Computed values

With DFT-HSE06, we obtain for a sheet of WSeTe (two layers, turned 180°, Te over Se) a theoretical minimum direct energy gap of 1.409 eV.

With DFT-HSE06, we obtain for a sheet of Bi2SeTe2 (two layers, turned 180°, Te over Bi) a theoretical minimum direct energy gap of 0.968 eV.